* tetragonal rubidium barium uranium selenide (RbBaUSe4) in I4mm, #107: r2SCAN+rVV10 abs(m_spin) on U (SOC) 1.17 Bohr magnetons
* tetragonal Fe-Pt-Al compound FePt6Al in P4/mmm, #123: DFT (r2SCAN) abs(m_spin) on Fe (SOC) 3.61 Bohr magnetons
* trigonal rubidium scandium neptunium oxide (Rb3ScNp2O9) in P-3m1, #164: DFT (r2SCAN) abs(m_spin) on Np (SOC) 0.96 Bohr magnetons
* TiNi4Ir in C2/m: DFT (r2SCAN) abs(m_spin) on Ni (SOC) 0.00 Bohr magnetons, abs(m_spin) on Ir (SOC) 0.00 Bohr magnetons, net spin moment μ_S from a spin-orbit calculation 0.00 μB per formula unit
* monoclinic francium potassium manganese chloride (FrKMnCl4) in P21/m, #11: r2SCAN+U+rVV10 abs(m_spin) on Mn (SOC) 4.27 Bohr magnetons
* hexagonal Sc-Hf-Al compound ScHfAl in P63/mmc, #194: DFT (r2SCAN) abs(m_spin) on Hf (SOC) 0.27 Bohr magnetons
* monoclinic manganese platinum selenide (MnPtSe4) in P2/m, #10: r2SCAN+rVV10 abs(m_spin) on Mn (SOC) 3.27 Bohr magnetons
* In2GaI8 in C2/m: r2SCAN+rVV10 abs(m_spin) on Ga (SOC) 0.26 Bohr magnetons
* UCrC2 in Pnma: DFT (r2SCAN) abs(m_spin) on Cr (SOC) 1.48 Bohr magnetons
* La6Fe13Sn in I4/mcm: DFT (r2SCAN) abs(m_spin) on La (SOC) 0.30 Bohr magnetons
* triclinic Cm3Os2O10 in P-1, #2: DFT (r2SCAN) size of the spin moment μ_S per curium atom with spin-orbit interaction included 6.20 Bohr magnetons, abs(m_spin) on Os (SOC) 0.23 Bohr magnetons
* rhombohedral Hf-Ti-Cu compound Hf2Ti3Cu2 in R3m, #160: DFT (r2SCAN) abs(m_spin) on Hf (SOC) 0.15 Bohr magnetons
* NpNi2Si2 in I4/mmm: DFT (r2SCAN) abs(m_spin) on Np (SOC) 3.31 Bohr magnetons
* Fe3Pd4Au in Pmma: DFT (r2SCAN) abs(m_spin) on Fe (SOC) 3.38 Bohr magnetons, abs(m_spin) on Pd (SOC) 0.32 Bohr magnetons, net spin moment μ_S from a spin-orbit calculation 11.08 μB per formula unit
* trigonal lead iron plutonium oxide (PbFePuO6) in P-31c, #163: r2SCAN+U abs(m_spin) on Fe (SOC) 3.95 Bohr magnetons, abs(m_spin) on Pu (SOC) 1.17 Bohr magnetons
* triclinic copper osmium fluoride (CuOs2F12) in P-1, #2: r2SCAN+U+rVV10 abs(m_spin) on Cu (SOC) 0.78 Bohr magnetons, abs(m_spin) on Os (SOC) 1.27 Bohr magnetons
* monoclinic manganese neptunium chloride (MnNp2Cl8) in C2/m, #12: r2SCAN+U+rVV10 abs(m_spin) on Mn (SOC) 4.50 Bohr magnetons, abs(m_spin) on Np (SOC) 3.54 Bohr magnetons
* Rb2PuSe3 in C2/m: r2SCAN+rVV10 abs(m_spin) on Pu (SOC) 4.03 Bohr magnetons, net spin moment μ_S from a spin-orbit calculation 3.88 μB per formula unit
* tetragonal Ti2CrIr2AgAl2 in P-4m2, #115: DFT (r2SCAN) abs(m_spin) on Ti (SOC) 0.28 Bohr magnetons, abs(m_spin) on Cr (SOC) 1.94 Bohr magnetons, net spin moment μ_S from a spin-orbit calculation 1.42 μB per formula unit
* tetragonal strontium americium selenide (SrAm2Se4) in I-42d, #122: r2SCAN+rVV10 abs(m_spin) on Am (SOC) 5.85 Bohr magnetons, abs(m_spin) on Se (SOC) 0.15 Bohr magnetons, net spin moment μ_S from a spin-orbit calculation 11.71 μB per formula unit
* monoclinic rubidium plutonium telluride (Rb2PuTe3) in C2/m, #12: r2SCAN+rVV10 abs(m_spin) on Pu (SOC) 4.34 Bohr magnetons, abs(m_spin) on Te (SOC) 0.13 Bohr magnetons
* orthorhombic strontium iron tantalum nitride (SrFeTa2N4) in Cmcm, #63: DFT (r2SCAN) abs(m_spin) on Fe (SOC) 1.92 Bohr magnetons
* orthorhombic PaCm2O6 in Immm, #71: DFT (r2SCAN) size of the spin moment μ_S per curium atom with spin-orbit interaction included 5.94 Bohr magnetons, net spin moment μ_S from a spin-orbit calculation 12.64 μB per formula unit
* orthorhombic europium neptunium oxide (EuNpO3) in Pnma, #62: DFT (r2SCAN) abs(m_spin) on Eu (SOC) 6.58 Bohr magnetons, abs(m_spin) on Np (SOC) 2.59 Bohr magnetons, net spin moment μ_S from a spin-orbit calculation 9.84 μB per formula unit
* cubic U-Co-Sn compound UCo4Sn in F-43m, #216: DFT (r2SCAN) abs(m_spin) on U (SOC) 1.88 Bohr magnetons, abs(m_spin) on Co (SOC) 1.68 Bohr magnetons, net spin moment μ_S from a spin-orbit calculation 4.01 μB per formula unit
* monoclinic cesium copper protactinium selenide (Cs2Cu2PaSe4) in C2/m, #12: r2SCAN+rVV10 abs(m_spin) on Pa (SOC) 0.90 Bohr magnetons
* monoclinic RbCuCrTeSeS in P21/m, #11: DFT (r2SCAN) abs(m_spin) on Cr (SOC) 2.76 Bohr magnetons, net spin moment μ_S from a spin-orbit calculation 2.65 μB per formula unit
* monoclinic Cs2NpB2O7 in C2/c, #15: r2SCAN+U abs(m_spin) on Np (SOC) 0.80 Bohr magnetons, net spin moment μ_S from a spin-orbit calculation 0.95 μB per formula unit
* cubic Mo-Fe-Pt compound MoFe4Pt in F-43m, #216: DFT (r2SCAN) abs(m_spin) on Mo (SOC) 1.38 Bohr magnetons, abs(m_spin) on Fe (SOC) 2.58 Bohr magnetons, abs(m_spin) on Pt (SOC) 0.15 Bohr magnetons, net spin moment μ_S from a spin-orbit calculation 8.53 μB per formula unit
* cubic barium chromium neptunium oxide (Ba2CrNpO6) in Fm-3m, #225: r2SCAN+U abs(m_spin) on Cr (SOC) 2.44 Bohr magnetons, abs(m_spin) on Np (SOC) 1.59 Bohr magnetons, net spin moment μ_S from a spin-orbit calculation 1.18 μB per formula unit
* Co4Ir3 in P-1: DFT (r2SCAN) abs(m_spin) on Co (SOC) 2.13 Bohr magnetons, abs(m_spin) on Ir (SOC) 0.74 Bohr magnetons, net spin moment μ_S from a spin-orbit calculation 10.40 μB per formula unit
* hexagonal Zr-Co-Ir-Al compound Zr3CoIr2Al3 in P-62m, #189: DFT (r2SCAN) abs(m_spin) on Co (SOC) 0.57 Bohr magnetons